Calculated properties

With r2SCAN meta-GGA, we obtain for the (110) facet of CaRhBi (space group Pnma, orthorhombic) (7.9 Å film) a work function of 3.50 eV.
Calculations on Zn substituting for Cu in Rh2CuSi (space group Fm-3m) (1 in 8) with HSE06 hybrid DFT yield a density of states within about 0.4 eV of the Fermi level of 0.233 states/eV per atom.